Calculated properties

| formula | symmetry | case | functional | remark | result |
|---|---|---|---|---|---|
| Ta-terminated (0001) face of θ-TaN | - | ordered monolayer of the carboxylic acid C5H10O2 (R-COOH → RCOO* + ½ H2, R = butyl), grafting density 5.38 molecules/nm², 2 per simulation cell | BEEF-vdW on rev-vdW-DF2 geometries | this kind of calculation missed its lab check; such changes were mostly too negative; a carboxylate has bent over, and binds through its carbon too | work function shift ΔΦ on coating -1.59 eV |
| conversion of adsorbed NH₃ and adsorbed fluorine into adsorbed NH₂ and adsorbed HF on Ir(100) | - | - | RPBE//rev-vdW-DF2 | a lower minimum lies just before the saddle | activation energy relative to the separately adsorbed reactants 0.83 eV |
| amorphous In-Ga-Zn-O (In:Ga:Zn = 1:3:6) | - | O atom (bonded to 2 Ga and 1 Zn; 3.61 Å from the defect) at interstitial H (charge +1; as a hydroxyl; nearest metals Zn at 2.5 Å, Ga at 2.7 Å, In at 2.8 Å, Zn at 3.0 Å and Zn at 3.1 Å) | LAK on r2SCAN geometries | such values missed their lab check; a learned potential made the glass | ¹⁷O QCC (C_Q) 5.52 MHz |
| interstitial O near the interface of amorphous Al2O3 on amorphous InGaZnO4 | - | 5.0 Å into the amorphous Al2O3 from interface 2, bonded to 1 O at charge +2, bonded to 3 Al at charge -2 | DFT-HSE06 | one site in one model; the glass itself may hold the carrier; not converged with the cell's size; its depth differs with its charge; this method missed its lab check; includes rebonding | total mass-weighted displacement, +2/0 22.0 amu^½ Å |
| SiH₂Cl₂ adsorbate on the Si termination of NbSi₂(101̄2) with an existing N(CH₃)₂ adlayer (3.9 N(CH₃)₂ nm⁻²) | - | A = 1.53 nm² | RPBE//rev-vdW-DF2 | the same calculation in rev-vdW-DF2 missed its lab check on clean surfaces; an adsorbed state may be short-lived; it may split as it lands; it binds differently on the clean surface | change in adsorption energy relative to the clean surface (positive = weaker binding) 0.24 eV |
| elementary step CH₃OH* → CH₂OH* + H* on O-covered Mo(110) with 8.0 preadsorbed O atoms per nm² | - | A = 1.12 nm² | rev-vdW-DF2 | this method missed its lab check on clean surfaces' barriers; any barrier to entering the layer is left out | energy of the activated complex relative to the reactant in the gas phase 0.22 eV |
| RhSi | Pnma | dissolved Hf, rich limits set by the pure elements or spontaneous vacancies, ignoring other compounds | optB86b-vdW on r2SCAN geometries | the same calculation in r2SCAN missed its lab check; may not be converged with the cell's size; this route is in doubt | equilibrium E_a for Rh-vacancy-assisted diffusion from the ground-state site, Rh-rich 6.92 eV; activation energy for Rh-vacancy-mediated diffusion at equilibrium under Si-rich conditions, referenced to the most stable site 3.55 eV |
| low-cristobalite SiO₂(101) with 4.9 single silanol groups per square nanometre | - | reaction CoCp(CO)2 → Co(C5H5)(CO)* + CO (neutral ligand's displacement), surface supercell of 1.63 nm² | r2SCAN+rVV10 | - | d(Co-O) of the new bond, product 2.01 Å |
| 4H-CSi | - | iridium atom occupying a silicon lattice site, 4H polytype, charge 0, spin 1/2, on the hexagonal site of Si, about Cs symmetry, nucleus: C with 3 Si at 1.84 to 1.86 Å and 1 Ir at 2.05 Å, 2.05 Å from the atom with the most spin | DFT-HSE06 | - | isotropic ¹³C hyperfine coupling constant 29.0 MHz; axial component b of the carbon-13 hyperfine tensor (A∥ = a + 2b) 12.1 MHz; atomic spin population (Voronoi partitioning) 0.135 electrons; s-orbital spin population in the atom's PAW sphere 0.006 electrons; p-projected spin magnetization within the atom's PAW sphere 0.061 electrons |
| tetragonal rutile O₂Sn | - | nitrogen atom occupying an oxygen lattice site complexed with a nitrogen atom occupying an oxygen lattice site, charge +1, spin 1/2, about C1 symmetry, nucleus: Sn with 5 O at 2.05 to 2.10 Å and 1 N at 2.17 Å, 2.95 Å from the atom with the most spin | PBEsol on HSE06 geometries | this charge is never the stable one; the isotropic part lacks core polarization | isotropic ¹¹⁹Sn hyperfine coupling constant A_iso -466 MHz; anisotropic part (A∥ − a)/2 of the ¹¹⁹Sn hyperfine interaction -21.8 MHz |
| amorphous Ga-Zn-O with Ga:Zn = 5:1 | - | Zn atom (bonded to 4 O; 2.56 Å from the defect) at interstitial H (charge +1; as a hydroxyl; nearest metals Ga at 2.4 Å, Zn at 2.6 Å, Ga at 2.6 Å, Zn at 3.1 Å and Ga at 3.1 Å) | LAK on r2SCAN geometries | such values missed their lab check; a learned potential made the glass; includes a lasting rearrangement of the glass | ⁶⁷Zn quadrupolar coupling constant C_Q 22.0 MHz |
| bare Ta(110) substrate | - | ordered monolayer of the thiol C11H22S (R-SH → RS* + ½ H2, R = undec-10-enyl), grafting density 3.72 molecules/nm², 2 per simulation cell | rev-vdW-DF2 | this kind of calculation missed its lab check | monolayer thickness (top atom of the uncoated surface to top atom of the molecules, excluding H) 11.6 Å |
| wurtzite OZn | - | platinum atom occupying a zinc lattice site, charge -1, spin 1/2, about Cs symmetry, nucleus: O with 4 Zn at 1.96 to 1.99 Å, 3.09 Å from the atom with the most spin | DFT-HSE06 | - | p-projected spin magnetization within the atom's PAW sphere 0.034 electrons |
| transition state for hydrolysis of the Ge-O bond of the Ge(SiH₃)₃-OH cluster model of SiGe in water | - | 3 further explicit waters, in pure water, direct path with no adduct; at this point: Ge-O forms, Ge-O breaks and 4 H transfers | ωB97M-V/SMD//B3LYP-D4 | - | WBI(Ge–O_leaving) 0.27; intrinsic atomic orbital (IAO) charge on the Ge center 0.24 e; IAO charge on the leaving O -0.73 e; Wiberg bond index (WBI) for the incipient Ge–O bond 0.36 |
| Y,H-codoped monoclinic ZrO₂ (P21/c) with Y on 3.12% of cation sites and H on 1.56% of anion sites | - | zero pressure, one Zr₃₁YO₆₃H SQS | DFT-HSE06 | not checked against measurements | shortest axis of the pseudocubic unit cell 5.159 Å; b_pc (a_pc ≤ b_pc ≤ c_pc) 5.199 Å; largest pseudocubic lattice parameter 5.330 Å |
| surface reaction CHCHCHC* → C₂H₂* + CHC* on C54 TiSi₂(131) (Si/Ti termination, a < b < c setting) | - | - | harmonic transition-state theory on rev-vdW-DF2 | this method missed its lab check on barriers | log10 of the forward rate constant in s⁻¹ at 200 °C -6.3; log10 of the forward rate constant in s⁻¹ at 300 °C -2.9; log10 of the forward rate constant in s⁻¹ at 400 °C -0.4; common logarithm of the rate constant of the back reaction in s⁻¹ per site, at 300 °C and unit coverages 0.6 |
| otherwise H-terminated Si(110) | - | band of the Si-H stretch of SiH bonded to Ge and two Si (one mode per cell) beside the reacting site before the step SiH2Cl2(g) → SiH2Cl* + Cl* (at two bonded surface atoms (bare Si and bare Ge)), simulation cell of 1.3 nm² | r2SCAN+rVV10 | - | harmonic frequency 2130 cm-1; anharmonic wavenumber ν̃_anh (Morse approximation) 2049 cm-1; vibrational wavenumber in the harmonic approximation with hydrogen exchanged for deuterium 1531 cm-1 |
| La₂Si₂O₇ in the amorphous state | - | one He atom | transition-state theory on r2SCAN on r2SCAN+rVV10 geometries | not checked against measurements; a learned potential made the glass; uncertain by an order of magnitude or more; a real film may be far more permeable | log10 permeability in mol/(m s Pa) at 25 °C (dilute-gas limit, median of 5 cells) -30.2; log10 permeability in mol/(m s Pa) at 200 °C (dilute-gas limit, median of 5 cells) -24.0; log10 permeability in mol/(m s Pa) at 400 °C (dilute-gas limit, median of 5 cells) -20.8; log10 permeability in mol/(m s Pa) at 900 °C (dilute-gas limit, median of 5 cells) -17.6 |
| adsorbate-free Pt(111) | - | surface Pt atom (bonded to 9 Pt, and to Si of the adsorbate; 0.2 Å above the adsorbate-free surface's top heavy atom) beside the adsorbed product of the step SiH2Cl2 → SiH2Cl* + Cl*, adsorbate coverage of 0.94 per nm² | r2SCAN+rVV10 | the program warned about the relaxation's electronic state; the product may have lower forms | smallest bonded Pt–Pt distance 2.72 Å; longest Pt–Pt bond length 2.89 Å; Pt–Si(ads) bond length 2.26 Å |
| the gas-phase oxygen transfer Rh(C2H4)2(acac) + N2O → RhO(C2H4)2(acac) + N2 | - | acac: acetylacetonate | r2SCAN-D4//ωB97X-D3(BJ) | the same calculation in ωB97M-V missed its lab check on transition metals' reaction enthalpies | Δ_rH(298 K) -35.5 kJ/mol |
| amorphous In-Ga-Zn-O (In:Ga:Zn = 3:2:1) | - | In atom (bonded to 6 O; 3.12 Å from the defect) at interstitial H (charge +1; as a hydroxyl; nearest metals In at 2.4 Å, In at 2.6 Å, Ga at 3.0 Å, In at 3.1 Å and In at 3.3 Å) | HSE06 on r2SCAN geometries | such values missed their lab check, which had only other elements; a learned potential made the glass | indium-115 quadrupolar coupling C_Q 159 MHz |
| zincblende CdTe | - | titanium interstitial defect | DD-RSH-CAM | - | nearest-neighbour distance d_NN of Ti (neighbour: Te), charge +3 2.72 Å; nearest-neighbour distance d_NN of Ti (neighbour: Te), charge +2 3.09 Å; nearest-neighbour distance d_NN of Ti (neighbour: Cd), charge +1 3.01 Å |
| Nb_Ir defect 4.4 Å beneath the Al/Ir-terminated (110) surface of IrAl | - | - | rev-vdW-DF2 | - | Nb height above the topmost atoms of the clean surface -4.31 Å; off-center displacement of Nb 0.12 Å; closest niobium–aluminum contact distance 2.69 Å; closest niobium–iridium contact distance 2.90 Å; atoms-in-molecules (AIM) charge of niobium 0.24 e; Δr_max (host atoms) 0.18 Å |
| bare Cu(110) substrate | - | ordered monolayer of the carboxylic acid C5H10O2 (R-COOH → RCOO* + ½ H2, R = butyl), grafting density 3.72 molecules/nm², 1 per simulation cell | r2SCAN+rVV10 on rev-vdW-DF2 geometries | this kind of calculation missed its lab check; such changes were mostly too negative; a thicker slab binds a little more weakly | work function shift ΔΦ on coating -0.28 eV |